* monoclinic LiBeSnPN₄ (Pc), Hᵢ defect: DFT (r2SCAN) volume change on inserting one H atom 8.8 Å3, H-induced change in net cell magnetic moment (one atom added) 0.99 μ_B
* calcite-type indium borate (R3̄c), Hᵢ defect: DFT (r2SCAN) volume change on inserting one H atom 11.8 Å3, H-induced change in net cell magnetic moment (one atom added) 0.00 μ_B
* orthorhombic B₂AsP (Pna2₁), Hᵢ defect: r2SCAN+rVV10 volume change on inserting one H atom 8.3 Å3, H-induced change in net cell magnetic moment (one atom added) 0.99 μ_B
* manganese aluminate spinel, Hᵢ defect: r2SCAN+U volume change on inserting one H atom 1.1 Å3, H-induced change in net cell magnetic moment (one atom added) 1 μ_B
* hexagonal BeWN₂ (P6₃mc), Hᵢ defect: DFT (r2SCAN) volume change on inserting one H atom 3.2 Å3, H-induced change in net cell magnetic moment (one atom added) 0.00 μ_B
* hexagonal GaTaN₂ (P6₃/mmc), Hᵢ defect: DFT (r2SCAN) volume change on inserting one H atom 4.5 Å3
* tetragonal ZnAl₂SnAs₄ (I4̄), Hᵢ defect: DFT (r2SCAN) volume change on inserting one H atom 15.3 Å3, H-induced change in net cell magnetic moment (one atom added) 0.00 μ_B
* tetragonal MgGaAlSnN₄ (I4̄), Hᵢ defect: DFT (r2SCAN) volume change on inserting one H atom 7.4 Å3, H-induced change in net cell magnetic moment (one atom added) 0.96 μ_B
* trigonal SrBi₄Te₄ (P3̄m1), Hᵢ defect: r2SCAN+rVV10 volume change on inserting one H atom -1.7 Å3, H-induced change in net cell magnetic moment (one atom added) 0.00 μ_B
* tetragonal BeGa₂SnAs₄ (I4̄), Hᵢ defect: DFT (r2SCAN) volume change on inserting one H atom 12.7 Å3, H-induced change in net cell magnetic moment (one atom added) 0.00 μ_B
* cubic Sc₃Al₅O₁₂ (Ia3̄d), Hᵢ defect: DFT (r2SCAN) volume change on inserting one H atom 5.2 Å3, H-induced change in net cell magnetic moment (one atom added) 0.44 μ_B
* LiSb2Te2 (Cm), interstitial H: r2SCAN+rVV10 volume change on inserting one H atom 0.2 Å3, H-induced change in net cell magnetic moment (one atom added) 0.00 μ_B
* WN2 (P-6m2), interstitial H: DFT (r2SCAN) volume change on inserting one H atom 7.5 Å3, H-induced change in net cell magnetic moment (one atom added) 0.86 μ_B
* tetragonal Co₅Ga (P4/mmm), Hᵢ defect: DFT (r2SCAN) volume change on inserting one H atom 2.8 Å3, H-induced change in net cell magnetic moment (one atom added) -0.10 μ_B, decrease in total magnetic moment on adding one H atom 0.10 μ_B
* chalcopyrite MgSiP2 (I-42d), interstitial H: DFT (r2SCAN) volume change on inserting one H atom 0.4 Å3